First-principles data

r²SCAN run on C-type La2O3, W-for-La substitution (W(La)), on the 24d site with 6 O neighbours at a mean 2.45 Å finished: nearest-neighbour distance d_NN of W (neighbour: O), charge +3 = 1.90 angstrom, off-center displacement of W (charge state +3) = 0.04 angstrom, nearest-neighbour distance d_NN of W (neighbour: O), charge +2 = 1.91 angstrom, off-center displacement of W (charge state +2) = 0.01 angstrom, nearest-neighbour distance d_NN of W (neighbour: O), charge +1 = 1.84 angstrom, off-center displacement of W (charge state +1) = 0.78 angstrom
HSE run on rutile GeO2 (P42/mnm), W on Ge's site finished: nearest-neighbour distance d_NN of W (neighbour: O), charge +2 = 1.89 angstrom, off-center displacement of W (charge state +2) = 0.00 angstrom, nearest-neighbour distance d_NN of W (neighbour: O), charge +1 = 1.93 angstrom, off-center displacement of W (charge state +1) = 0.00 angstrom